Computed values

Mg2CrMoN4 (P-3m1), 2 + 2 superlattice
functional: r2SCAN-L
DOS within ~0.4 eV of E$_{F}$: 0.098 states/eV per atom

monoclinic TaNbCo$_{3}$Ru (No. 13), 2/2 superlattice
functional: DFT-PBEsol
remark: doubtful
total magnetic moment per atom: 0.06 μB/atom

cubic Li$_{2}$YAg (No. 216)
functional: MS2
computed electronic band gap: 0.00 eV

hexagonal Fe$_{3}$Ru (No. 194)
functional: TM
DOS within ~0.4 eV of E$_{F}$: 1.161 states/eV per atom